First-principles data

Calculations on Ce substituting for Sr in RhInSr₃O₆ (R3̄c) with r²SCAN with HSE06 band edges (remark: further charges may be stable) yield a N_unpaired (q = +2) of 0.00, a N_unpaired (q = +1) of 1 and a N_unpaired (q = 0) of 2.

With r²SCAN with HSE06 band edges, we obtain for a vacant Zr site in Zr₂ON₂ (P1) (1a site at (0.79, 0.32, 0.04)) (remark: further charges may be stable) a N_unpaired (q = +4) of 0.00, a N_unpaired (q = +3) of 1, a N_unpaired (q = +2) of 0.00 and a N_unpaired (q = -4) of 0.00.

Calculations on K on Ba's site in Ba2Ga6O11 (Pnnm) (site 4g at 0.03 0.15 0) with r²SCAN with HSE06 band edges (remark: further charges may be stable) yield a N_unpaired (q = 0) of 1 and a N_unpaired (q = -1) of 0.00.

With r²SCAN with HSE06 band edges, we obtain for a H interstitial in Rh₂ZnO₄ (Fd3̄m) a N_unpaired (q = +1) of 0.00, a N_unpaired (q = 0) of 1 and a N_unpaired (q = -1) of 0.00.

Calculations on Pb substituting for Ga in beta-Ga₂O₃ (Wyckoff site 4i, x = 0.34, y = 0, z = 0.19) with r²SCAN with HSE06 band edges yield a N_unpaired (q = +1) of 0.00, a N_unpaired (q = 0) of 1 and a N_unpaired (q = -1) of 0.00.

Calculations on antisite Na on the Ta sublattice in TaBa₃NaO₆ (R3̄c) with r²SCAN with HSE06 band edges (remark: further charges may be stable) yield a N_unpaired (q = 0) of 4, a N_unpaired (q = -1) of 1, a N_unpaired (q = -2) of 0.00, a N_unpaired (q = -3) of 1 and a N_unpaired (q = -4) of 0.00.

Calculations on Mg on La's site in RbLaW2O8 (C2/m) with r²SCAN with HSE06 band edges yield a N_unpaired (q = +3) of 0.00, a N_unpaired (q = +2) of 1, a N_unpaired (q = +1) of 0.00 and a N_unpaired (q = -1) of 0.00.

With r²SCAN with HSE06 band edges, we obtain for interstitial H in MgTa2O6 (P42/mnm) a N_unpaired (q = +1) of 0.00, a N_unpaired (q = 0) of 1 and a N_unpaired (q = -1) of 0.00.

Calculations on a vacant Se site in 1T-SnSe₂ (P3̄m1) with r²SCAN+rVV10 with HSE06 band edges (remark: further charges may be stable) yield a N_unpaired (q = +2) of 0.00, a N_unpaired (q = +1) of 1 and a N_unpaired (q = 0) of 0.00.

Calculations on a H interstitial in AlCuSeS (I2₁2₁2₁) with r²SCAN with HSE06 band edges yield a N_unpaired (q = +1) of 0.00, a N_unpaired (q = 0) of 1 and a N_unpaired (q = -1) of 0.00.

With r²SCAN with HSE06 band edges, we obtain for Nb substituting for W in WSr₃O₆ (R3̄) (crystallographic site 3b, atomic coordinates (0, 0, 0.5)) a N_unpaired (q = +1) of 0.00, a N_unpaired (q = 0) of 1 and a N_unpaired (q = -1) of 0.00.

Calculations on a vacant O site in Na₃SbO₃ (I4̄3m) with r²SCAN with HSE06 band edges (remark: further charges may be stable) yield a N_unpaired (q = +2) of 0.00, a N_unpaired (q = +1) of 1 and a N_unpaired (q = 0) of 0.00.

With r²SCAN+rVV10 with HSE06 band edges, we obtain for antisite Se on the S sublattice in Ga₂MgSe₂S₂ (R3̄m) a N_unpaired (q = +1) of 1 and a N_unpaired (q = 0) of 0.00.

Calculations on interstitial S in MgHg2S3 (Imm2) with r²SCAN+rVV10 with HSE06 band edges yield a N_unpaired (q = +3) of 1, a N_unpaired (q = +2) of 0.00 and a N_unpaired (q = 0) of 0.00.

Calculations on N substituting for O in wolframite-type NbScO₄ (P2/c) (at (x, y, z) = (0.28, 0.39, 0.06), Wyckoff 4g) with r²SCAN with HSE06 band edges (remark: further charges may be stable) yield a N_unpaired (q = +3) of 0.00, a N_unpaired (q = 0) of 1 and a N_unpaired (q = -1) of 0.00.

With r²SCAN with HSE06 band edges, we obtain for Mg on Cd's site in MgCd3O4 (P-43m) a N_unpaired (q = +1) of 1 and a N_unpaired (q = 0) of 0.00.